formula	symmetry	theory	softest optical mode frequency at q = 0 (negative if unstable) [1/cm]
PbMg2Se3	P-3m1	RPBE	56.43
In3Ga3P5As	P3m1	PET-MAD-S 1.6 (machine-learned potential)	34.39